First-principles data

According to TASK, H interstitial near the amorphous Y₂O₃/amorphous SiO₂ interface (within amorphous SiO₂, 3.9 Å off interface 1, attached to 1 O in charge state q = +1, to 1 Si in charge state q = -1) (remark: one site in one model; a metastable level in HSE06; its depth differs with its charge; the same calculation in HSE06 missed its lab check) has a transition level above valence band of amorphous Y2O3 (0/-1) of 2.41 eV.